Computed values

We ran HSE06 on r²SCAN+rVV10 geometries on Al0.75Sc0.25N (wurtzite), Zn content 4.17% and Hf content 4.17% of cation sites (stress-free, single Al32Sc12Hf2Zn2N48 special quasirandom structure, collective polarization reversal through the hexagonal-BN-like intermediate) and found that its theoretical energy band gap (at the transition state) is 3.06 eV.
We ran LDA on r²SCAN+rVV10 geometries on a free-standing (111) slab of monoclinic (P21/c) Hf0.5Zr0.5O2 with 6 cation layers (Hf and Zr in alternate planes, bare, doped with 2 N for O and 1 O vacancy per 49 Å² cell, dopants in the second cation layer) (remark: not checked against measurements; includes a lasting rearrangement of the host) and found that its energy to dissolve nitrogen, consuming NH3 and producing H2O is 2.845 eV per N and its change in E_vac(dopant side) − E_vac(far side) due to doping is -0.64 eV.
We ran ωB97M-V/SMD//B3LYP-D4 on Hf–O bond cleavage in Hf(OH)3-OHf(OH)3 (a cluster model of HfO2) by HF2⁻ in aqueous solution (etchant at 1 mol/L, no additional explicit waters, path with prior binding of the new group to the metal) (remark: this method missed its lab check; includes the metal's uptake of water; the metal may hold too few waters; with so few waters the separated reactants lie too high, so the etchant seems too reactive; forms with a further bridge, which can be much lower, were left out) and found that its ΔE(TS3, H transfer) relative to isolated reactants is -118.4 kJ/mol.
When the band of the C-C stretch of CH3 bonded to C (mixed with the rock of CH3 bonded to C; the highest in wavenumber of 4 such; 2 modes per cell) at the reacting site after the step SiH3(NiPr2) → SiH3* + NiPr2* on Ru(0001) (clean) (1.0 nm² surface cell) is calculated with r²SCAN+rVV10 (remark: such values missed their lab check in r2SCAN+rVV10; the product may have lower forms), the ω_harm (lowest mode of the band) is 1096 cm⁻¹ and the harmonic frequency ω of the band's highest-frequency mode is 1109 cm⁻¹.
We ran r²SCAN ΔSCF on r²SCAN+rVV10 geometries on a C atom (in C2H6Al; bonded to 3 H and Al) of the adsorbed product of the step AlMe3 → AlMe2* + Me* on Cu(110) (clean surface) (surface concentration Γ = 0.93 nm⁻²) (remark: not checked against measurements; the product may have lower forms) and found that its C 1s CLS (reference: C bonded to 3 H and Al in TMAl gas, WF of the adsorbate-free surface added) is -1.62 eV, its initial-state part of the C 1s shift (relative to C bonded to 3 H and Al in gaseous AlMe3, after adding the adsorbate-free surface's work function) is 0.91 eV and its final-state (screening) part of the C 1s shift (relative to C bonded to 3 H and Al in gaseous AlMe3, after adding the adsorbate-free surface's work function) is -2.53 eV.
When substitutional Si on the N site at the coherent (111) twin boundary with the mirror plane on the cation layer in cubic HfN [Fm-3m, No. 225] is calculated with r²SCAN (remark: not checked against measurements; the reference site may not be converged), the segregation energy at the site closest to the fault plane (negative = bound) is -0.366 eV and the change in fault energy per 1% of sites, estimated for a dilute random solid solution is -1.1 mJ/m².
When the S_{N}–v_{Al} pair in AlN (charge -1, spin 1/2, about C1 symmetry, nucleus: Al with 4 N at 1.87 to 1.90 Å, 1.87 Å from the atom with the most spin) is calculated with PBEsol on HSE06 geometries (remark: the isotropic part lacks core polarization), the ²⁷Al isotropic hyperfine coupling constant is -23.4 MHz and the ²⁷Al anisotropic hyperfine constant b (A∥ = a + 2b) is 0.96 MHz.
When the Ga_{Si}–Te_{Si} pair in Si (energetically preferred configuration in each charge state) is calculated with HSE, the ε(+1/0) − E_VBM at ΔV/V = -1.5% (hydrostatic) is 1.064 eV, the ε(+1/0) − E_VBM at ΔV/V = +1.5% (hydrostatic) is 1.095 eV, the (+1/0) charge transition level above the VBM at -1% strain under uniaxial stress along [110], most favorable defect orientation is 0.984 eV and the (+1/0) charge transition level above the VBM at +1% strain under uniaxial stress along [110], most favorable defect orientation is 1.017 eV.
We ran r²SCAN + transition-state theory on O vacancy in a-InGaZnO4 (quench rate 270 K/ps) (site-averaged) (remark: a learned potential made the glass; not checked against measurements; leaves out hops that are too fast for the theory, which lowers the mean) and found that its base-10 logarithm of the transition-state-theory rate (per second) for the lowest-barrier vacancy hop, q = +2, 100 °C is 4.0.
We ran ωB97M-V/C-PCM//B3LYP-D4 on the aqueous cleavage of the Ti-O bond of Ti(OSiH3)2(OH)-OSiH3 (a cluster model of a silicate of Ti) by HF2⁻ (3 further explicit waters, etchant at 1 mol/L, a path on which the metal first binds the new group) (remark: this method missed its lab check; includes the metal's uptake of water; the metal may hold too few waters; forms with a further bridge, which can be much lower, were left out) and found that its Gibbs energy change ΔG for forming the prereaction complex from the separated reactants at 25 °C is 14.4 kJ/mol, its first transition-state free energy with respect to infinitely separated reactants (titanium–fluorine bond formation and hydrogen transfer, 25 °C) is 22.4 kJ/mol, its G(first intermediate) − G(separated reactants) at 25 °C (intermediate with the bond intact and a new non-water group on the metal) is -26.6 kJ/mol, its free energy of the second transition state (formation of the Ti–F bond) relative to the isolated reactants at 25 °C is 16.0 kJ/mol, its ΔG of the second intermediate vs. separated reactants (bond intact, new ligand other than H2O on the metal, 25 °C) is -51.2 kJ/mol and its Gibbs free energy change at 25 °C from the isolated reactants to the third transition state (transfer of hydrogen) is -7.5 kJ/mol.
We ran HSE06-D3(BJ)//r²SCAN+rVV10 with a ωB97M-V cluster correction on the reaction (O)2Al(OiPr)* + H2O → (O)2Al(OH)* + iPrOH (co-reactant's ligand exchange; following O-H* + AlMe2(OiPr) → O-AlMe(OiPr)* + CH4 and then O-H* + O-AlMe(OiPr)* → (O)2Al(OiPr)* + CH4; the grafted Al is bonded to two O, one OH and one Si of the surface) on SiO2 (amorphous, OH coverage 4.1 nm⁻²) (cell area 1.45 nm²) (remark: not checked against measurements; includes a rearrangement of the surface; one patch of a glass that a learned potential made) and found that its binding energy of the reactant to the surface (negative if bound) is -1.24 eV.
We ran HSE on Si on Zr's site next to Ti on Zr's site in monoclinic ZrO2 [P21/c] (charge -1, spin 1/2, about C1 symmetry, nucleus: Si with 4 O at 1.64 to 1.71 Å and 1 Ti at 2.84 Å, part of the defect, 2.84 Å from the atom with the most spin) (remark: the isotropic part lacks core polarization) and found that its smallest-magnitude principal value of the ²⁹Si hyperfine tensor is -4.36 MHz, its middle principal silicon-29 HFC value by magnitude is -4.67 MHz and its ²⁹Si principal hyperfine coupling constant of largest magnitude is -6.37 MHz.
When the reaction Si-O + HBr → Si-Br + H-O of one molecule with one Si-O bond in glassy HfSiO4 (at one 1.6 Å bond picked for a low transition state and for a low product, with the attacked Si bonded to 4 O, and the leaving O to 2 Si at an angle of 130° to the bond, with the molecule beside it, before it reacts) is calculated with r²SCAN+rVV10 (remark: a learned potential made the glass; other bonds change too), the q_Bader(attacked Si) is 3.25 e, the Bader charge q(O) of the leaving atom is -1.64 e, the net atomic charge of the molecule's Br from Bader analysis is -0.13 e and the atoms-in-molecules (AIM) net charge of the transferred hydrogen is 0.20 e.
When near-interfacial arsenic vacancy in the Al2O3/In0.5Ga0.5As(110) system (7.1 Å deep in In0.5Ga0.5As, measured from interface 1 (upper (110) face of In0.5Ga0.5As against Al2O3), 2 Ga + 2 In neighbours) is calculated with HSE (remark: one site in one model; this method missed its lab check), the isotropic 69Ga hyperfine parameter at the most spin-polarized atom in charge state 0 is 1559.0 MHz.
We ran r²SCAN+rVV10//rev-vdW-DF2 on the surface reaction HCHO_ads → CH2_ads + O_ads on Rh(111) with 3.0 × 10¹⁴ cm⁻² of preadsorbed CH2CHCH2 (supercell area of 1.01 nm²) (remark: the same calculation in rev-vdW-DF2 missed its lab check on clean surfaces' barriers; the slab's lower magnetic state isn't used) and found that its forward activation barrier from the adsorbed reactant is 1.16 eV, its ETS − E(separately adsorbed products) is 1.47 eV and its change in apparent activation energy relative to the clean surface, both measured from the gas phase is 0.02 eV.
We ran ωB97M-V//ωB97X-D3(BJ) on gaseous Ti(MeCp)H2 (name: dihydrido(methylcyclopentadienyl)titanium) (remark: not checked against measurements) and found that its adiabatic ionisation energy to the rearranged cation is 6.31 eV.
When the first intermediate in the aqueous cleavage of the Si-O bond of Si(OSiH3)3-OSiH3 (a cluster model of SiO2) by two HF (3 further explicit waters, etchant at 1 mol/L, its parts already together, associative path; at this point: adduct) is calculated with ωB97M-V/SMD//B3LYP-D4, the Wiberg bond order (WBO) of the silicon–oxygen bond to the leaving group is 0.68, the q_IAO(central Si) is 1.88 e, the leaving O atom charge (IAO) is -1.00 e and the new-bond Si–F Wiberg index is 0.46.
When H loss from Si3H8* to give SiH3SiHSiH3* and H* on the Si-terminated (210) facet of HfSi (axis convention b < c < a) is calculated with r²SCAN+rVV10//rev-vdW-DF2 (remark: the same calculation in rev-vdW-DF2 missed its lab check; an adsorbate has partly split; the barrier may be too low, as DFT didn't follow the whole path), the forward activation barrier from the adsorbed reactant is 0.76 eV.
When the reaction In-O + NH3 → In-NH2 + H-O of one molecule with one In-O bond in glassy In2O3 (arithmetic mean across 3 typical bonds) is calculated with rev-vdW-DF2 on r²SCAN+rVV10 geometries (remark: barely checked against measurements; a learned potential made the glass; probably about 0.2 eV too low, to judge by coupled cluster on molecules; the search is unsure in glasses with a metal; at some sites the attacked bond doesn't fully break; at some sites it includes a lasting rearrangement of the glass), the E(TS) − E(free molecule) − E(empty glass) is 2.93 eV.
When a Cl atom (bonded to Al; accepting an H bond from O; one of 2 alike) of intact adsorbed AlCl3 on hydroxylated monoclinic HfO2(001) surface (7.6 bridging OH/nm²) (surface concentration Γ = 0.95 nm⁻²) is calculated with PBEsol ΔSCF on r²SCAN+rVV10 geometries (remark: not checked against measurements; at best metastable, as a reacted form is lower), the Cl 2p3/2 binding energy shift relative to Cl bonded to Al in gas-phase AlCl3 is -2.18 eV.
We ran HSE on Co on Ti's site in rutile TiO2 [P42/mnm] (charge +1, spin 1, about C1 symmetry, nucleus: O with 3 Ti at 1.94 to 1.98 Å, 2.83 Å from the atom with the most spin) (remark: this charge is never the stable one) and found that its oxygen-17 hyperfine interaction tensor eigenvalue closest to zero is -0.29 MHz, its ¹⁷O principal hyperfine coupling constant (middle by magnitude) is -0.39 MHz, its largest-magnitude principal value of the ¹⁷O hyperfine tensor is -4.98 MHz and its core correction A1c to the ¹⁷O Fermi-contact hyperfine coupling is 1.18 MHz.
When interstitial H near the interface of SiO2 on Si(001) (2.7 Å into the amorphous SiO2 from interface 1, bonded to 1 O at charge +1, bonded to 1 Si at charge -1) is calculated with HISS (remark: one site in one model; a metastable level in HSE06; the same calculation in HSE06 missed its lab check), the trap energy ET − EV for the 0/-1 transition, referenced to the Si valence band is 0.89 eV.
When a Ga atom (bonded to 4 O; 2.85 Å from the defect) at an O vacancy (charge +2; the missing O was bonded to 2 Ga and 1 Zn; nearest metals Zn at 2.3 Å, Ga at 2.9 Å, Ga at 2.9 Å, Zn at 3.0 Å and Zn at 3.2 Å) in amorphous Ga-Zn-O with Ga:Zn = 1:5 is calculated with r²SCAN (remark: such values missed their lab check; a learned potential made the glass; includes a lasting rearrangement of the glass), the gallium-71 quadrupolar coupling C_Q is -14.9 MHz and the electric field gradient asymmetry parameter is 0.38.
When an additional rhodium atom in an amorphous Si-rich SiN:H matrix with 13 atomic percent hydrogen (charge q = +1, average of all cells) is calculated with HSE06 on r²SCAN geometries (remark: not checked against measurements; the glass is a bond-switching model; an electronic state is unsure; a lower path may be missing; the glass settles at the lowest site, which raises the barrier), the effective migration barrier over 10 Å, measured from the lowest site is 3.13 eV.